DFT results

[PBEsol on HSE06 geometries] 4H-carborundum, Cl-P pair (Cl_{C}–P_{Si}), 4H polytype, charge +1, spin 1/2, on the hexagonal site of C and the hexagonal site of Si, about Cs symmetry, nucleus: Si with 4 C at 1.88 to 1.90 Å, 2.65 Å from the atom with the most spin, mean of 2 alike (remark: the isotropic part lacks core polarization): ²⁹Si Fermi contact term = -27.4 MHz, axial component b of the ²⁹Si hyperfine tensor (A∥ = a + 2b) = -1.20 MHz